Calculated properties

Compound & System & Method & Remark & log10 uptake-rate ratio, Mo(110) over HfO$_{2}$, at 400 °C (lower bound) & log10 uptake-rate ratio, Mo(110) over HfO$_{2}$, at 550 °C (lower bound) & Upper bound for the uptake rate on Mo(110) relative to that on HfO$_{2}$, as log10, at 400 °C & Upper bound for the uptake rate on Mo(110) relative to that on HfO$_{2}$, as log10, at 550 °C \\
\hline
clean molybdenum (110) versus OH-terminated amorphous HfO$_{2}$ (6.7 OH/nm²) & initial uptake of MoCl5 after the inhibitor pyridine (100 Pa; a full layer wherever it stays), precursor pressure of 10 Pa & transition-state theory on optB88-vdW//r2SCAN+rVV10 (no better than guessing on published processes) & r2SCAN+rVV10 missed its lab check on sticking probabilities; first steps on ideal surfaces, not a film's selectivity; one patch of a glass that a learned potential made; the limits are for a further step that takes 1 s or no time; this approach missed its lab check on selectivity; uptake on HfO2 may be too high; uptake on Mo(110) may be too high & -6.7 & -8.7 & 0.0 & 0.0 \\